monoclinic La3In5O12 (Pm), (100)-oriented surface; r2SCAN meta-GGA; surface energy γ 1.1 J/m2
tetragonal CaAs2 (I4122); r2SCAN meta-GGA; shear elastic modulus 4 GPa; tensile modulus 11 GPa